Computed values

DFT-PBEsol predicts that Ba2 O6 Ta1 Ti1 (space group P4/mmm, no. 123) (-3% biaxial strain in the (110) plane) has a strain perpendicular to the (110) plane of 2.110 %.
DFT-PBE predicts that zircon-type gadolinium vanadate (+2% biaxial strain in the (110) plane) has a strain perpendicular to the (110) plane of -2.724 %.
DFT-PBEsol predicts that rutile SnO2 (space group P42/mnm) (+1.2% biaxial strain in the (110) plane) has a strain perpendicular to the (110) plane of -0.449 %.
DFT-PBEsol gives Fe1 Mn1 Ni9 Pt1 (space group P4mm, no. 99) (-0.8% biaxial strain in the (110) plane) a strain perpendicular to the (110) plane of 0.566 %.
DFT-PBEsol predicts that BaSrMo2O6 (space group P4/mmm) (-1% biaxial strain in the (110) plane) has a strain perpendicular to the (110) plane of 0.827 %.
DFT-PBEsol predicts that Ba2 O6 Sn1 Ti1 (space group P4/mmm, no. 123) (+1.5% biaxial strain in the (110) plane) has a strain perpendicular to the (110) plane of -0.957 %.
DFT-PBE gives Al5 Cu1 W2 (space group P4/mmm, no. 123) (+1.6% biaxial strain in the (110) plane) (remark: doubtful) a strain perpendicular to the (110) plane of -0.491 %.
DFT-PBEsol predicts that Mo5RuAl2 (space group P-4m2) (+1.6% biaxial strain in the (110) plane) has a strain perpendicular to the (110) plane of -1.217 %.
DFT-PBEsol predicts that chalcopyrite CuTlSe₂ (-2.25% biaxial strain in the (110) plane) has a strain perpendicular to the (110) plane of 2.164 %.
DFT-PBE gives tetragonal Nb₄N₃ (+0.75% biaxial strain in the (110) plane) a strain perpendicular to the (110) plane of -0.564 %.
DFT-PBEsol gives Al2 Ni1 Ru1 (space group P4/mmm, no. 123) (-1% biaxial strain in the (110) plane) a strain perpendicular to the (110) plane of 0.621 %.
DFT-PBEsol gives Li1 Mg14 O16 Sb1 (space group P4/mmm, no. 123) (-1.5% biaxial strain in the (110) plane) a strain perpendicular to the (110) plane of 0.818 %.
DFT-PBE gives alpha-MoSi2 (space group I4/mmm) (+1.5% biaxial strain in the (110) plane) a strain perpendicular to the (110) plane of -0.512 %.
DFT-PBEsol predicts that Ir1 K1 La1 O4 (space group I4mm, no. 107) (+0.75% biaxial strain in the (110) plane) has a strain perpendicular to the (110) plane of -0.719 %.
DFT (LDA) gives TlSe-type thallium indium ditelluride (-1% biaxial strain in the (110) plane) a strain perpendicular to the (110) plane of 0.704 %.
DFT-PBEsol gives ordered Ba₀.₅Sr₀.₅TiO₃ (space group P4mm, no. 99) (-1% biaxial strain in the (110) plane) a strain perpendicular to the (110) plane of 0.594 %.
DFT-PBE predicts that ordered Hf₀.₇₅Zr₀.₂₅O₂ (space group P4̄m2, no. 115) (+2% biaxial strain in the (110) plane) has a strain perpendicular to the (110) plane of -0.796 %.
DFT (r2SCAN) predicts that K2AgF4 (space group I4/mmm) (-1.5% biaxial strain in the (110) plane) has a strain perpendicular to the (110) plane of 2.194 %.
DFT-PBEsol gives Mg2CdZnO4 (space group P4/mmm) (-1% biaxial strain in the (110) plane) a strain perpendicular to the (110) plane of 0.783 %.
DFT-PBEsol gives N3 Sc2 Y1 (space group I4/mmm, no. 139) (-0.75% biaxial strain in the (110) plane) a strain perpendicular to the (110) plane of 0.373 %.
DFT-PBEsol predicts that Sr2Pb2ZrSnTi2O12 (space group I4mm) (-1% biaxial strain in the (110) plane) has a strain perpendicular to the (110) plane of 0.722 %.
DFT-PBEsol gives Co1 Mn1 (space group P4/mmm, no. 123) (-1% biaxial strain in the (110) plane) a strain perpendicular to the (110) plane of 1.004 %.
DFT-PBEsol predicts that CuAu-I-type PtMn (-0.5% biaxial strain in the (110) plane) (remark: not the ground state) has a strain perpendicular to the (110) plane of 0.550 %.
DFT (r2SCAN) gives ordered Mg₀.₅Cd₀.₂₅Zn₀.₂₅Se (space group P4/mmm, no. 123) (-1.5% biaxial strain in the (110) plane) a strain perpendicular to the (110) plane of 1.057 %.